DFT results

We ran WC on TaFe3 (#225) (remark: doubtful: it includes the strain energy of another functional's geometry) and found that its alloy formation energy referenced to the Im-3m phases of tantalum and iron is -129.1 meV atom⁻¹.